{"formula": "La₄PtTeSe₂", "sg": "P2/m", "xc": "r2SCAN+rVV10", "interband part of Im ε(ω) at a photon energy of 0.5 eV": 38, "interband part of Im ε(ω) at a photon energy of 0.75 eV": 24, "interband part of Im ε(ω) at a photon energy of 1 eV": 14, "interband part of Im ε(ω) at a photon energy of 1.25 eV": 9.4, "interband part of Im ε(ω) at a photon energy of 1.5 eV": 9.1, "interband part of Im ε(ω) at a photon energy of 2 eV": 3.6}
{"formula": "La₃Se₅", "sg": "P6₃/mcm", "xc": "r2SCAN+rVV10", "interband part of Im ε(ω) at a photon energy of 0.5 eV": 0.00, "interband part of Im ε(ω) at a photon energy of 0.75 eV": 0.00, "interband part of Im ε(ω) at a photon energy of 1 eV": 0.01, "interband part of Im ε(ω) at a photon energy of 1.25 eV": 0.16, "interband part of Im ε(ω) at a photon energy of 1.5 eV": 0.25, "interband part of Im ε(ω) at a photon energy of 2 eV": 0.68}
{"formula": "Sr₂AuZn₄Ge₃", "sg": "P-4m2", "xc": "r2SCAN", "interband part of Im ε(ω) at a photon energy of 3 eV": 17, "interband part of Im ε(ω) at a photon energy of 5 eV": 6.5}
{"formula": "AuTaTe₅", "sg": "Cmcm", "xc": "r2SCAN+rVV10", "interband part of Im ε(ω) at a photon energy of 3 eV": 10, "interband part of Im ε(ω) at a photon energy of 5 eV": 9.7}
{"formula": "Au2Al", "sg": "Pnma", "xc": "r2SCAN", "interband part of Im ε(ω) at a photon energy of 0.5 eV": 55, "interband part of Im ε(ω) at a photon energy of 0.75 eV": 50, "interband part of Im ε(ω) at a photon energy of 1 eV": 44, "interband part of Im ε(ω) at a photon energy of 1.25 eV": 43, "interband part of Im ε(ω) at a photon energy of 1.5 eV": 39, "interband part of Im ε(ω) at a photon energy of 2 eV": 25}
{"formula": "ZrPtAgIn", "sg": "F-43m", "xc": "r2SCAN", "interband part of Im ε(ω) at a photon energy of 0.5 eV": 0.08, "interband part of Im ε(ω) at a photon energy of 0.75 eV": 0.66, "interband part of Im ε(ω) at a photon energy of 1 eV": 19, "interband part of Im ε(ω) at a photon energy of 1.25 eV": 43, "interband part of Im ε(ω) at a photon energy of 1.5 eV": 33, "interband part of Im ε(ω) at a photon energy of 2 eV": 16}
{"formula": "Mg₈RhBi₂", "sg": "C2/m", "xc": "r2SCAN", "interband part of Im ε(ω) at a photon energy of 0.5 eV": 24, "interband part of Im ε(ω) at a photon energy of 0.75 eV": 29, "interband part of Im ε(ω) at a photon energy of 1 eV": 27, "interband part of Im ε(ω) at a photon energy of 1.25 eV": 25, "interband part of Im ε(ω) at a photon energy of 1.5 eV": 23, "interband part of Im ε(ω) at a photon energy of 2 eV": 26}
{"formula": "LaCuZn", "sg": "Pmma", "xc": "r2SCAN", "interband part of Im ε(ω) at a photon energy of 3 eV": 7.9, "interband part of Im ε(ω) at a photon energy of 5 eV": 6.4}